Computed values

Crystal; Space group; System; Functional; Remark; Result
Ti₂TaMo₃; Pm; -; HSE06; -; average volume per atom 16.0 A^3/atom
CsLaIn₂I₆; R3; -; LDA; without LO-TO splitting; ω_max(Γ) 137 cm⁻¹
CuInNO; Pmc2₁; -; MACE-MPA-0 (machine-learned potential); -; lowest zone-centre optic mode frequency (negative when imaginary) 47.57 cm⁻¹
Ba₂PbSnSe₃S; Pm; -; HSE06; doubtful; hole effective mass (harmonic mean over directions) 0.499 m_0
FeCd₂Ag; P4/mmm; -; PBEsol; -; formation energy per atom 0.16 eV per atom
VRuCoSi₃; R3m; at 3 gigapascals; r2SCAN; without LO-TO splitting; ω_max(Γ) 390 cm⁻¹
CuSeO₃; P1̄; at 6 gigapascals; r2SCAN+D3(BJ); not the ground state; lowest zone-centre optic mode frequency (negative when imaginary) 100.4 cm⁻¹
K₃Bi₃Te₂SSe₃; Cm; -; PBEsol; -; calculated electronic band gap 1.06 eV